Computed values

[PBEsol] EuCo4P3 (space group P4/mmm), -1% biaxial strain in the (001) plane: volume = 13.1 Å³ per atom
[PBEsol] HfZrNb2Ga2 (space group I4mm): volume = 18.2 Å³ per atom